Computed values

BaSnZr₂O₆ in P4/mmm, tetragonal
functional: DFT-PBE
remark: doubtful: it includes the strain energy of another functional's geometry
formation energy: -2.79 eV per atom

Zr₃Mo₂Si₃ in P6₃/mcm, hexagonal
functional: MACE-MPA-0 (machine-learned potential)
formation energy: -0.73 eV per atom